Calculated properties

[r2SCAN meta-GGA] TiLuO3Cl (C2/m), at 300 K: median phonon group velocity (heat-carrying modes, minimum-κ direction) = 1.7 km s⁻¹, median τ of heat-carrying phonons along the direction of lowest κ = 14 ps